Simulation summary

NbW₈ in I4/mmm, tetragonal
functional: r2SCAN meta-GGA
volume: 16.1 Å³/atom